bare AlN(10-10), surface Al atom (bonded to 3 N, and to Cl of the adsorbate; level with the adsorbate-free surface's top heavy atom) beside reacted SiH2Cl2 (split into ClH2Si (on Al and N) and Cl (on Al)), coverage 1.08 per nm² | r2SCAN ΔSCF on r2SCAN+rVV10 geometries (remark: its lab check passed, but had no case like this; its calibration, in a metal, may not carry over; other products may be lower) | core-level Al 2p3/2 binding energy (from the vacuum level of the adsorbate-free surface, calibrated to one measured line) 78.79 eV
alpha-quartz SiO2 (space group P3221), As(Si)–C(O) complex, charge 0, spin 1/2, about C1 symmetry, nucleus: C with 1 O at 1.35 Å, 1 Si at 1.85 Å and 1 As at 1.89 Å, part of the defect and with the most spin | HSE | principal ¹³C hyperfine value (smallest in size) 15.5 MHz | principal ¹³C hyperfine value (middle in size) 19.5 MHz | principal ¹³C hyperfine value (largest in size) 219 MHz | core-polarization part of the isotropic ¹³C hyperfine coupling -78.0 MHz
β-Si3N4 (space group P63/m), As(Si), charge -3, atom: N with 2 Si at 1.70 to 1.71 Å and 1 As at 1.95 Å, 1.8 Å from the defect | HSE06 ΔSCF on r2SCAN geometries (remark: such values missed their lab check) | core-level N 1s binding-energy shift (relative to the same site in the perfect crystal) -2.25 eV | core-level N 1s binding-energy shift (relative to the mean over N's sites in the perfect crystal) -2.15 eV
wurtzite AlN doped with 25% Y on the cation sites, with the dopants aligned in continuous columns along the c axis, stress-free, Al36Y12N48 cell | DFT-LDA (remark: not checked against measurements) | lattice constant a 3.262 Å | lattice constant c 5.059 Å
polar orthorhombic (Pca2_1) Hf0.5Zr0.5O2, La on 6.25% of cation sites, Ge on 3.12% of cation sites, compensating O vacancies on 1.56% of O sites, stress-free, one quasi-random Zr15Hf14La2GeO63 cell | HSE | mean static permittivity (at fixed strain) 24.1 | static permittivity along the long axis a (at fixed strain) 20.1 | static permittivity along b (at fixed strain) 26.0 | static permittivity along the polar axis c (at fixed strain) 26.1
CoSi2 (space group Fm-3m), randomly placed Si atoms on Co sites, 12.1 per 100 lattice sites, or 36% of the Co sites, atoms at rest, averaged over directions | PBEsol + Kubo-Greenwood (remark: not checked against measurements; a cell changed shape, which a film might not allow) | residual resistivity 132 μΩ cm | residual resistivity per defect concentration 11 μΩ cm per % of sites
CaNi2P2 (space group I4/mmm), averaged over orientations, single crystal with fully diffuse surfaces | r2SCAN + a Boltzmann size-effect model (remark: not checked against measurements; its bulk resistivity comes from a calculation that missed its lab check) | thin-film resistivity at 295 K (5 nm thick) 27.9 μΩ cm | thin-film resistivity at 295 K (10 nm thick) 21.6 μΩ cm | thin-film resistivity at 295 K (20 nm thick) 18.3 μΩ cm | thin-film resistivity at 295 K (50 nm thick) 16.2 μΩ cm
amorphous indium zinc oxide with an atomic In:Zn ratio of 5:1, O atom (bonded to 4 In; 2.80 Å from the defect) at an O vacancy (charge +2; the missing O was bonded to 3 In and 1 Zn; nearest metals Zn at 2.5 Å, In at 2.6 Å, In at 2.7 Å, In at 2.7 Å and In at 3.0 Å) | LAK on r2SCAN geometries (remark: such values missed their lab check; a learned potential made the glass) | quadrupole coupling C_Q of ¹⁷O -2.19 MHz
amorphous AlF3, ligand transfer F* + Hhfac → hfac* + HF, which hands hfac to a top Al atom (originally bonded to 5 F), 1.39 nm² cell | HSE06-D3(BJ)//r2SCAN+rVV10 (remark: r2SCAN+rVV10 missed its lab check on barriers; a higher saddle may lie on the way; a lower path may exist; one site of one small amorphous model; the barrier may be largely the molecule's release from another site; the product has a lower form) | overall barrier (largest rise from any state to a later one, desorption included) 2.04 eV
BaAu2 (space group P6/mmm) | r2SCAN + Boltzmann transport with electron-phonon scattering (remark: this method missed its lab check) | phonon-limited resistivity at 295 K (along a) 15.3 μΩ cm | phonon-limited resistivity at 295 K (along c) 31.4 μΩ cm | phonon-limited resistivity at 295 K (from the conductivity's mean over directions) 18.5 μΩ cm | electron mean free path at 295 K, as ρλ over the phonon-limited resistivity 13.0 nm
diamond cubic Si (space group Fd-3m), As on Si's site next to Zn on Si's site, charge 0, spin 1/2, about Cs symmetry | PBEsol on HSE06 geometries | net spin on all the As atoms 0.01 electrons | net spin on all the Si atoms 0.91 electrons | net spin on all the Zn atoms 0.09 electrons
Si–N bond cleavage by HF2⁻ at Si(NH2)2-NH in the Si(NH2)2NH(SiH2NH) ring (silicon nitride cluster model) in aqueous solution, 3 further explicit waters, etchant at 1 mol/L, associative path | ωB97M-V/SMD//B3LYP-D4 (remark: this method missed its lab check; ωB97M-V's Si-N barriers are far below those from measured etch rates) | Gibbs energy barrier at 25 °C (largest rise from the reactants or any minimum reached first) 38.2 kJ/mol | log10 of the Eyring rate per bond in s⁻¹ (25 °C, 1 mol/L of etchant) 6.1 | log10 of the second-order Eyring rate constant per bond in L mol⁻¹ s⁻¹ (25 °C, dilute limit) 6.1
a-InGaZnO (In:Ga:Zn = 3:1:2), In atom (neighbours O at 2.11, 2.11, 2.14, 2.17 and 2.19 Å; H at 2.40 Å; nearest metal In at 3.16 Å; 2.4 Å from the defect) at interstitial H (charge 0; as H on metal; nearest metals In at 2.4 Å, Zn at 2.7 Å, Zn at 2.8 Å, Zn at 3.0 Å and In at 3.1 Å) | LAK on r2SCAN geometries (remark: a learned potential made the glass; the structure isn't a minimum in HSE06; this form is never the stable one in HSE06) | net s spin on the atom (in its PAW sphere) -0.007 electrons | net p spin on the atom (in its PAW sphere) -0.006 electrons | net d spin on the atom (in its PAW sphere) 0.004 electrons
single Al interstitial in silicon-rich amorphous SiN:H with 13% H content, charge +3, mean over cells' lowest sites | r²SCAN (remark: the glass is a bond-switching model) | net spin moment 0 μB
reaction Mo(cyclo[CCHCHCHCH])(Cp)* → Mo(Cp)* + cyclo[CCHCHCHCH]* on Mo(321) | rev-vdW-DF2 | Mo-C distance in the transition state (breaking bond) 2.98 Å | magnitude of the transition state's imaginary frequency (rigid slab) 87 cm-1 | net Bader charge on the adsorbate in the transition state -0.93 e | zero-point correction to the forward barrier 0.01 eV
m-HfO2(001)/a-SiO2 heterostructure, O atom (bonded to 3 Hf at 2.04 to 2.14 Å; 1.8 Å into the monoclinic HfO2 from the interface) in a stack | HSE06 ΔSCF (remark: atoms' shifts narrowly missed their lab check; one small model of the interface) | core-level O 1s binding-energy shift (relative to the mean line inside the monoclinic HfO2) -0.09 eV
gas-phase reaction ZrF(OH)3 → ZrF(OH)2 + OH | ωB97M(2)//PBE0-D3(BJ) (remark: not checked against measurements) | bond dissociation enthalpy at 298 K 525.5 kJ/mol
aqueous cleavage of the Zn-O bond of Zn(OH)(H2O)2-OGa(OH)2(H2O) (a cluster model of an oxide of In, Ga, Zn or Sn, such as IGZO or ITO) by water, 3 further explicit waters, in pure water, hydrolysis | r2SCAN-D4/SMD//B3LYP-D4 (remark: this method missed its lab check; the change with temperature is unreliable; the metal has fewer neighbors than in many solids, so may react far more easily than its film; the metal may hold too few waters; ωB97M-V's barriers on metals are below measured ones; forms with a further bridge, which can be much lower, were left out) | log10 of the Eyring rate per bond in s⁻¹ (80 °C, in pure water) 8.0 | log10 of the Eyring rate per bond in s⁻¹ (160 °C, in pure water) 7.8
tetragonal ZrO2 (space group P42/nmc), Rh(Zr) | r²SCAN (remark: this charge state isn't settled) | Bader charge of the Rh atom (defect charge +7) 2.11 e | Bader charge of the Rh atom (defect charge +6) 2.00 e
t-ZrO2:Be (P42/nmc) with 3.12% Be on the cation sublattice and 1.56% charge-compensating V_O on the O sublattice, clamped to the polar phase's (001) plane at 0% biaxial strain, in its own lowest orientation, one quasi-random Zr31BeO63 cell | r2SCAN+rVV10 (remark: the tetragonal cell is distorted, and is tetragonal only on average) | density 5.882 g/cm³ | effective polar phonon frequency 215 cm-1
gas-phase silylation reaction WOCl4 + SiHCl3 → WO(SiCl3)Cl3 + HCl | PBE0-D3(BJ)//ωB97X-D3(BJ) (remark: not checked against measurements) | activation enthalpy at 298 K (from separated reactants, singlet path) 136.1 kJ/mol
Si DB backed by three Si atoms near the Si(001)/HfSiO4 interface, 0.5 Å into the Si from interface 2, the lower (001) face of Si against HfSiO4, total charge 0, reaction: Si• + H2 → Si-H + H | RPBE (remark: one path at one site in one model; the released atom ends up bonded, not free; an end point may not be fully relaxed; more than one step, with one saddle converged; the same calculation in HSE06 missed its lab check) | forward barrier 1.11 eV
gas-phase dissociative electron attachment e⁻ + 1-C4F8 → CF2CFCF2CF2 + F⁻, parent molecule: octafluoro-1-butene | r2SCAN-D4//ωB97X-D3(BJ) (remark: not checked against measurements) | thermochemical threshold energy at 0 K 1.91 eV
gaseous GeOBr, name: bromooxogermanium | ωB97M-V//ωB97X-D3(BJ) | O 2p share of the extra electron's orbital in the relaxed anion 42 % | Br 4p share of the extra electron's orbital in the relaxed anion 31 % | Ge 4s share of the extra electron's orbital in the relaxed anion 15 % | Ge 4p share of the extra electron's orbital in the relaxed anion 8 % | root-mean-square radius of the extra electron's orbital in the relaxed anion 2.1 Å
gas-phase reaction GaMe2(nBu) → GaHMe2 + C4H8, C4H8: 1-butene | transition-state theory on ωB97M(2)//PBE0-D3(BJ) (remark: not checked against measurements) | log10 of the high-pressure rate constant in s⁻¹ (200 °C) -2.6 | log10 of the high-pressure rate constant in s⁻¹ (300 °C) 0.2 | log10 of the high-pressure rate constant in s⁻¹ (400 °C) 2.2
HfO2 + 6.25 at.% Er (cation basis), orthorhombic Pbca, antipolar, with 1.56% of O sites empty to balance the dopant charge, stress-free, one quasi-random Hf30Er2O63 cell | GGA-PBEsol (remark: not checked against measurements) | energy relative to the polar Pca21 phase -10.9 meV per formula unit
reaction TiCpCl3* → TiCpCl2* + Cl* on Si-terminated C54-TiSi2(111) precovered with 18.4 Si per nm², 1.36 nm² cell | r2SCAN+rVV10//rev-vdW-DF2 (remark: the same calculation in rev-vdW-DF2 missed its lab check on clean surfaces' barriers; the surface itself rearranges; the layer rearranges into a lower form than its reference; an adsorbed state may be short-lived; the layer is metastable; only an estimate, as no saddle converged; a reactant or product has no intact minimum) | reverse activation barrier from the separately adsorbed products 1.33 eV
a-In-Ga-Zn-O (In:Ga:Zn = 1:1:2) containing an F_i defect, at a site where it rests at charge -1 as a fluoride ion, with F bonded to Zn at 2.00 Å, Ga at 2.10 Å, Zn at 2.14 Å, Fermi level at the conduction band minimum, against ½F2 | HSE (remark: a learned potential made the glass; not checked against measurements; one site in one model; includes a lasting rearrangement of the glass) | formation energy (charge -1) -2.80 eV
Si dangling bond (backed by three O) with added Cl near the interface of SiO2 on Si0.75Ge0.25(110) strained to Si, 4.3 Å into the amorphous SiO2 from interface 2 | HSE (remark: one site in one model) | net spin moment (charge state 0) 0.00 μB | length of the Cl atom's shortest bond, to Si (charge state 0) 2.005 Å | intrinsic atomic orbital (IAO) charge of the Cl atom (charge state 0) -0.27 e
gaseous BO, name: boron monoxide | ωB97M-V//ωB97X-D3(BJ) (remark: not checked against measurements) | vertical ionization energy 12.98 eV | adiabatic ionization energy 12.97 eV | vertical electron affinity 2.61 eV | anion vertical detachment energy 2.70 eV
the gas-phase reaction BiH2(nPr) → BiH2 + nPr | a collision-limit estimate on r2SCAN-D4//PBE0-D3(BJ) (remark: not checked against measurements) | log10 of an upper bound on the high-pressure rate constant in s⁻¹ (200 °C) -0.1 | log10 of an upper bound on the high-pressure rate constant in s⁻¹ (300 °C) 3.2 | log10 of an upper bound on the high-pressure rate constant in s⁻¹ (400 °C) 5.5
wurtzite GaN (space group P63mc), Al(Ga)–N(i) complex, charge 0, spin 1/2, about C1 symmetry, nucleus: Ga with 4 N at 1.89 to 1.94 Å, 2.78 Å from the atom with the most spin | r2SCAN on HSE06 geometries | quadrupole coupling eQVzz/h of ⁶⁹Ga 14.5 MHz | net spin on the atom (in its Voronoi cell) 0.019 electrons